aqueous conversion of [Cu(C6H5O7)(H2O)3]⁻ (octahedral, doublet, ligand bound by 1 alcohol OH and 2 carboxyl O, protonated at coordinated alcohol O) to [Cu(C6H5O7)(H2O)3]⁻ (square pyramidal, doublet, ligand bound by 1 alcohol OH and 1 carboxyl O, protonated at coordinated alcohol O), ligand, in any protonation state: citrate by ωB97M-V/SMD//B3LYP-D4 with 12 explicit outer waters and a learned potential's vibrations (remark: not checked against measurements; unsure by about 10 kJ/mol) => standard Gibbs free energy change at 25 °C 36.0 kJ mol⁻¹
aqueous conversion of [Cu(CN)(H2O)3] (roughly tetrahedral, singlet, ligand bound by 1 C) to [Cu(CN)(H2O)] (linear, singlet, ligand bound by 1 C), balanced by liquid water; ligand, in any protonation state: cyanide by PBE0-D3(BJ)/SMD//B3LYP-D4 with no outer waters (remark: not checked against measurements) => standard Gibbs free energy change at 25 °C -11.8 kJ mol⁻¹
aqueous conversion of [WO(OH)4(H2O)]⁻ (distorted octahedral, doublet) to [WO(OH)4]⁻ (square pyramidal, doublet), atom balance closed with H2O(liq) by PBE0-D3(BJ)/SMD//B3LYP-D4 with no outer waters (remark: not checked against measurements) => standard Gibbs free energy change at 25 °C -20.9 kJ mol⁻¹
aqueous conversion of [La(HO2)2(H2O)5]⁺ (tricapped trigonal prismatic, singlet, ligand bound by 2 O and 2 OH, protonated at coordinated O ×2) to [La(HO2)2(H2O)4]⁺ (dodecahedral, singlet, ligand bound by 2 O and 2 OH, protonated at coordinated O ×2), balanced by liquid water; ligand, in any protonation state: peroxide by ωB97M-V/SMD//B3LYP-D4 with 12 explicit outer waters and a learned potential's vibrations (remark: not checked against measurements; unsure by about 10 kJ/mol) => standard Gibbs free energy change at 25 °C 9.0 kJ mol⁻¹
aqueous conversion of [NbO(NH2OH)(OH)3(H2O)] (distorted octahedral, singlet, ligand bound by 1 O on N, protonated at amine N) to [NbO(NH2O)(OH)2] (trigonal bipyramidal, singlet, ligand bound by 1 O on N and 1 amine N), balanced by liquid water; ligand, in any protonation state: hydroxylamine by r2SCAN-D4/SMD//B3LYP-D4 with no outer waters (remark: not checked against measurements) => standard Gibbs free energy change at 25 °C -2.4 kJ mol⁻¹
aqueous conversion of [Ni(C2H4NO2)(OH)(H2O)3] (octahedral, triplet, ligand bound by 1 amine N and 1 carboxyl O) to [Ni(C2H4NO2)(OH)(H2O)4] (octahedral, triplet, ligand bound by 1 amine N), balanced by liquid water; ligand, in any protonation state: glycinate by r2SCAN-D4/SMD//B3LYP-D4 with no outer waters (remark: not checked against measurements) => standard Gibbs free energy change at 25 °C 26.6 kJ mol⁻¹
the aqueous conversion of [LaF2(H2O)6]⁺ (dodecahedral, singlet) to [LaF2(H2O)5]⁺ (capped trigonal prismatic, singlet), balanced by liquid water by PBE0-D3(BJ)/SMD//B3LYP-D4 with no outer waters (remark: not checked against measurements) => standard Gibbs free energy change at 25 °C -3.1 kJ mol⁻¹
aqueous conversion of [Cu(C6H4O2)2]²⁻ (square planar, doublet, ligand bound by 4 phenolic O) to [Cu(C6H4O2)(C6H5O2)(OH)]²⁻ (square planar, doublet, ligand bound by 3 phenolic O, protonated at phenolic O), balanced by liquid water; ligand, in any protonation state: catecholate by PBE0-D3(BJ)/SMD//B3LYP-D4 with no outer waters (remark: not checked against measurements) => standard Gibbs free energy change at 25 °C 36.1 kJ mol⁻¹
the aqueous conversion of [Y(NH3)(OH)(H2O)6]²⁺ (dodecahedral, singlet) to [Y(NH3)(OH)(H2O)6]²⁺ (square antiprismatic, singlet) by ωB97M-V/SMD//B3LYP-D4 with 12 explicit outer waters and a learned potential's vibrations (remark: not checked against measurements; unsure by about 10 kJ/mol) => standard Gibbs free energy change at 25 °C 8.0 kJ mol⁻¹
aqueous conversion of [Ni(OH)2(H2O)4] (octahedral, triplet) to [Ni(OH)2(H2O)2] (square planar, triplet), atom balance closed with H2O(liq) by PBE0-D3(BJ)/SMD//B3LYP-D4 with no outer waters (remark: not checked against measurements) => standard Gibbs free energy change at 25 °C 2.3 kJ mol⁻¹
aqueous conversion of [VO(O2)(OH)(H2O)3] (distorted pentagonal bipyramidal, singlet, ligand bound by 2 O) to [VO(O2)(OH)(H2O)2] (trigonal prismatic, singlet, ligand bound by 2 O), balanced by liquid water; ligand, in any protonation state: peroxide by LC-ωPBE-D3(BJ)/SMD//B3LYP-D4 with no outer waters (remark: not checked against measurements) => standard Gibbs free energy change at 25 °C -24.4 kJ mol⁻¹
aqueous conversion of [Ce(HO2)2(OH)(H2O)4] (roughly square antiprismatic, doublet, ligand bound by 2 O and 1 OH, protonated at O and coordinated O) to [Ce(HO2)2(OH)(H2O)2] (pentagonal bipyramidal, doublet, ligand bound by 2 O and 2 OH, protonated at coordinated O ×2), balanced by liquid water; ligand, in any protonation state: peroxide by PBE0-D3(BJ)/SMD//B3LYP-D4 with no outer waters (remark: not checked against measurements) => standard Gibbs free energy change at 25 °C -29.0 kJ mol⁻¹